Simulation summary

crystal; case; theory; remark; result
initially bare Ru(10-10), after adsorbing 6.5 I per nm²; reaction I(g) → I(surface), 0.92 nm² cell; RPBE//r2SCAN+rVV10; "r2SCAN+rVV10 missed its lab check; its electronic state is in doubt; r2SCAN+rVV10's magnetism here may be an artefact"; average ΔE of reaction over the coverage range from zero to the present coverage -2.60 eV
GaN(0001), with NH2 on three in four of the top Ga atoms and NH3 on the rest, after adsorbing 3.8 HCl per nm²; reaction HCl(g) → HCl(surface, split or whole), 1.05 nm² cell; RPBE//r2SCAN+rVV10; "not checked against measurements; a rebuilt layer, which a real surface needn't reach; the polar slab has an unscreened field"; "average ΔE of reaction over the coverage range from zero to the present coverage -1.06 eV; mean energy change of the reaction on going from 1.9 nm⁻² to this coverage -0.97 eV"
hydroxylated monoclinic ZrO2(-111), with 4.5 bridging OH per nm², after adsorbing 3.0 HCl per nm²; reaction HCl(g) → HCl(surface, split or whole), 1.33 nm² cell; rev-vdW-DF2//r2SCAN+rVV10; "not checked against measurements; a rebuilt layer, which a real surface needn't reach"; "average ΔE of reaction over the coverage range from zero to the present coverage -1.59 eV; mean energy change of the reaction on going from 1.5 nm⁻² to this coverage -1.52 eV"
initially bare Rh(100), after adsorbing 7.0 Cl per nm²; reaction Cl(g) → Cl(surface), 1.15 nm² cell; r2SCAN+rVV10; "this method missed its lab check; its electronic state is in doubt; r2SCAN+rVV10's magnetism here may be an artefact"; average ΔE of reaction over the coverage range from zero to the present coverage -3.78 eV
initially bare Si(111), with adatoms and rest atoms (2×2), after adsorbing 11.7 F per nm²; reaction 1/2 F2(g) → F(surface), 1.53 nm² cell; RPBE//r2SCAN+rVV10; "r2SCAN+rVV10 missed its lab check on metals; a rebuilt layer, which a real surface needn't reach"; "average ΔE of reaction over the coverage range from zero to the present coverage -4.20 eV; mean energy change of the reaction on going from 10.4 nm⁻² to this coverage -4.11 eV"
initially bare Ir(111), after adsorbing 11.8 O per nm²; reaction H2O(g) → O(surface) + H2(g), 0.76 nm² cell; RPBE//r2SCAN+rVV10; "r2SCAN+rVV10 missed its lab check; a rebuilt layer, which a real surface needn't reach"; average ΔE of reaction over the coverage range from zero to the present coverage 1.41 eV